{"compound": "SiHI3 adsorbate on NiSi2(111), Si-terminated", "method": "rev-vdW-DF2", "I-Si bond length within the adsorbate [Å]": 2.46, "Si-H bond length within the adsorbate [Å]": 1.49}